Simulation summary

compound  symmetry  case  functional  remark  result
RhCo  P-6m2  biaxial ε∥ = +2.4%, (10-10) plane  vdW-DF  -  calculated band gap 0.00 eV
Lu6ZnInC2  P4/mmm  -  PBE+D4  -  density of states within about 0.2 eV of the Fermi level 0.679 states/eV per atom
IrCu3Al8  C222  +3% biaxial strain in the (010) plane  r2SCAN  doubtful  energy relative to the unstrained cell 16.73 meV/atom
zinc-blende AlP  F-43m  -  GFN1-xTB (tight binding)  -  volume 21.5 Å³ per atom